Computed values

ReNbSi (space group #46), r2SCAN structure, axes c < a < b by DFT (PBEsol) → product of bulk resistivity and electron mean free path for current along a, with constant mean free path 27.2 ×10⁻¹⁶ Ω m², resistivity–mean free path product for transport along b, constant-λ approximation 34.2 ×10⁻¹⁶ Ω m², product of bulk resistivity and electron mean free path for current along c, with constant mean free path 41.7 ×10⁻¹⁶ Ω m², ρλ (constant λ, from direction-averaged σ) 33.3 ×10⁻¹⁶ Ω m²
AlSrGe (space group #187), r2SCAN structure by r2SCAN+SOC (remark: the lattice has imaginary phonons at 295 K in one or more functionals) → product of bulk resistivity and electron mean free path for current along a, with constant mean free path 17.3 ×10⁻¹⁶ Ω m², product of bulk resistivity and electron mean free path for current along c, with constant mean free path 26.7 ×10⁻¹⁶ Ω m², ρλ (constant λ, from direction-averaged σ) 19.6 ×10⁻¹⁶ Ω m²